DFT results

r2SCAN+SOC predicts that a (110) slab of ordered CdS₀.₅Se₀.₅ in I4₁/amd (5.9 Å film) (remark: doubtful: it includes the strain energy of another functional's geometry) has a surface energy per unit area of 0.79 J/m^2.

MS0 predicts that Y2IrPt3Al4 in P-4m2 has a N(E) within ~0.4 eV of E_F of 0.513 states/eV per atom.

r2SCAN meta-GGA predicts that a (100) slab of Ag₂PdF₅ in C2/c (10.0 Å film) has a computed bandgap of 0.00 eV.

PET-OMAD-S (machine-learned potential) predicts that Pb₃SeTe₂ in P4/nmm has an E_form of -0.41 eV/atom.

DFT-LDA predicts that a (11-20) film of In4NP3 (about 10 Å thick, with As for the outermost P) has a conduction band minimum below the vacuum level of 4.62 eV.

MS-PBEl gives a neutral native Sn interstitial in SnMnAgSe₄ in Imma (28-atom cell) a N(E) within ~0.4 eV of E_F of 0.282 states/eV per atom, a spin polarization ratio near the Fermi energy of 28.78 %, a net magnetic moment of the simulation cell (spin only) of 14.75 μB and a largest atomic spin magnetic moment of 3.946 μB.

optB88-vdW gives Sn₂Hg₃Rb₂S₈ in P-1 a V/N of 29.3 A^3/atom.

r2SCAN+rVV10 gives Cu₂NiCo in P-6m2 (remark: doubtful: it includes the strain energy of another functional's geometry) an E_form of 0.09 eV/atom.

DFT (PBEsol) predicts that CdHg4S2Se3 in I-4m2 has a stiffness matrix element C44 of 22.75 GPa, a Poisson's ratio (Hill) of 0.375, a polycrystalline longitudinal elastic wave velocity v_l of 3.193 km s⁻¹, a polycrystalline transverse sound velocity of 1.429 km s⁻¹ and a Debye temperature from elastic wave velocities of 159.1 K.

SevenNet-0 (machine-learned potential) gives PtSn₂VS₇Te in Cm an E_form of -0.45 eV/atom.

r2SCAN+rVV10 predicts that Re substituting for Nb (7-fold site) in Nb₅Se₄ in I4/m (1 in 15) (remark: doubtful: it includes the strain energy of another functional's geometry) has a ΔE_sub of 2.50 eV.

r2SCAN meta-GGA predicts that Mg substituting for Ti in rhombohedral barium metatitanate (1 in 7) has a net magnetic moment of the simulation cell (spin only) of 2 μB and a largest atomic spin magnetic moment of 0.110 μB.

HSE06 hybrid DFT predicts that GaPdRuHf in I-4m2 (remark: doubtful: it includes the strain energy of another functional's geometry) has an E_form of -0.83 eV/atom.

r2SCAN+rVV10 predicts that SnP₂ in Pa-3 has a N(E) within ~0.4 eV of E_F of 0.190 states/eV per atom.

r2SCAN+D3(BJ) gives a sheet of silicon(IV) selenide in P-4m2 (1 layer) an ionization potential (IP) of 5.08 eV.

r2SCAN+rVV10 gives a neutral Mn antisite on the Te site in MnTe₂S₆ in C2/m (27-atom cell, from the pure elements) an E_f of -2.21 eV.

r2SCAN+D3(BJ) predicts that a (110) slab of Sc₃CP in Cmcm (6.6 Å film) has an electron work function of 3.32 eV.

HSE06 hybrid DFT predicts that a (110) slab of SnCu₂S₂Se in Cmc2₁ (17.3 Å film) has a conduction band minimum below the vacuum level of 4.76 eV.

r2SCAN meta-GGA gives Cd substituting for Al in NbRuAl2 in P4/mmm (5% Cd) an a of 2.987 Å, a cell parameter along the c axis of 6.778 Å, a ⟨d_NN⟩ (dopant site, 13-fold coordination) of 2.867 Å and a volume change per atom of 0.901 %.

MACE-MPA-0 (machine-learned potential) gives PdCs₂H₂ in I4/mmm a V/N of 27.7 A^3/atom.

r2SCAN meta-GGA gives Hf3VN in Cmcm a Debye temperature from elastic wave velocities of 314.7 K.

HSE06 hybrid DFT gives a neutral Pb vacancy (site 2 of 7) in Pb7S5SeTe in Imm2 (28-atom cell) a computed width of the largest electronic gap close to E_F of 0.928 eV and a computed highest occupied to lowest unoccupied eigenvalue gap of 0.000 eV.

PBEsol+SOC predicts that a neutral Ba vacancy (6-fold site) in Ba3SrTa2O9 in P63/m (30-atom cell) (remark: doubtful) has a net magnetic moment of the simulation cell (spin only) of 1.988 μB.

rev-vdW-DF2 predicts that Se substituting for S (site 2 of 6) in Hf5S6Te4 in P3m1 (1 in 18) has a ΔE_sub of 0.52 eV.

MACE-MPA-0 (machine-learned potential) predicts that a neutral vacancy on the Ga sublattice in GaMnGe in I4/mmm (30-atom cell, from the pure elements) has an E_f of 1.52 eV.

r2SCAN meta-GGA gives H substituting for O (next to 1 In and 2 Ta) in wolframite indium orthotantalate in P2/c (3.12% H) a net magnetic moment of the simulation cell (spin only) of 1 μB and a largest atomic spin magnetic moment of 0.136 μB.

r2SCAN+rVV10 predicts that Co substituting for Pt in BiAlPt₂Zr₂ in Fdd2 (1 in 8) has a ΔE_sub of 2.27 eV.

HSE06 hybrid DFT predicts that a (100) film of NiRuW₂ (about 8 Å thick ({110} on the underlying tetragonal axes)) has a computed bandgap of 0.00 eV.

PET-OMat-S (machine-learned potential) gives neutral N in an interstitial position in ordered W₀.₈₇₅Mo₀.₁₂₅ in R-3m (32-atom cell, W-rich) an E_f of 1.06 eV.

optB88-vdW gives Si substituting for Pt in Pt2Al3 in P-3m1 (1 in 18) (remark: doubtful: it includes the strain energy of another functional's geometry) a ΔE_sub of 3.56 eV.

DFT-LDA gives a neutral native Sn interstitial in SnZn₂Se₄ in P-42m (28-atom cell) a computed highest occupied to lowest unoccupied eigenvalue gap of 0.136 eV.

DFT (PBEsol) predicts that Be₂SbN₃ in Cmc2₁ has an incompressibility of 172 GPa.